Simulation summary

formula	space group	case	functional	result
alpha-O	C2/m	at 3 GPa	r2SCAN+D3(BJ)	lowest optical phonon at the zone centre (negative if imaginary) 189.7 cm⁻¹
Ba₂H₂S	P3̄m1, #164	-	GGA-PBEsol	volume 24.9 Å³/atom